DFT results

Q: What does DFT-HSE06 give for a Sn atom occupying a Ge lattice site in Hf₃Ti₂Ge₃ (P6₃/mcm, hexagonal) (1-in-12 replacement)?
A: The substitution energy is 1.15 eV.

Task: estimate the DFT-HSE06 result for a Cd atom occupying an Ag lattice site in Zr₃Ag (Pm3̄n, cubic) (1-in-8 replacement).
Answer: substitution energy -0.34 eV

Task: estimate the r2SCAN+D3(BJ)-ATM result for S substituting for O (site 7 of 8) in SrZrP2O8 (P-1) (1 in 32) (remark: doubtful: it includes the strain energy of another functional's geometry).
Answer: substitution energy 3.72 eV

Q: What does SevenNet-0 (machine-learned potential) give for a Sn atom occupying a Ga lattice site (5-fold site) in KGa₃ (F222, orthorhombic) (1-in-18 replacement)?
A: The substitution energy is 0.05 eV.

Task: estimate the DFT (LDA) result for an As atom occupying a Se lattice site (site 4 of 4) in VMo₂NbSe₈ (P6̄m2, hexagonal) (1-in-24 replacement) (remark: doubtful: it includes the strain energy of another functional's geometry).
Answer: substitution energy 1.62 eV

Task: estimate the vdW-DF-cx result for an Y atom occupying a Nb lattice site in NbAu₂ (P6/mmm, hexagonal) (1-in-9 replacement) (remark: doubtful: it includes the strain energy of another functional's geometry).
Answer: substitution energy -1.78 eV

Task: estimate the PET-OMAD-S (machine-learned potential) result for a Se atom occupying a Te lattice site (4-fold site) in pyrite-type Ir₃Te₈ (R3̄, rhombohedral) (1-in-32 replacement).
Answer: substitution energy 0.14 eV

Task: estimate the WC result for a Zn atom occupying a Ni lattice site in Sc₃Ru₂Ni (P4/mmm, tetragonal) (1-in-4 replacement) (remark: doubtful: it includes the strain energy of another functional's geometry).
Answer: substitution energy 0.15 eV

Task: estimate the r2SCAN+D3(BJ) result for a Cd atom occupying a Ga lattice site in Au₂GaSn₂ (Cmc2₁, orthorhombic) (1-in-6 replacement).
Answer: substitution energy 0.37 eV

Task: estimate the r2SCAN+rVV10 result for a Cu atom occupying a Pd lattice site (site 3 of 4) in HfPd₉Zn₂ (P4/mmm, tetragonal) (1-in-18 replacement).
Answer: substitution energy -0.04 eV

Q: What does DFT-HSE06 give for an Ag atom occupying a Nb lattice site in NbS (P3m1, trigonal) (1-in-18 replacement)?
A: The substitution energy is 2.02 eV.

Task: estimate the BLYP result for a Cu atom occupying a Cd lattice site in ordered Mg₀.₇₅Cd₀.₂₅Se (P4̄3m, cubic) (1-in-8 replacement) (remark: doubtful: it includes the strain energy of another functional's geometry).
Answer: substitution energy 2.10 eV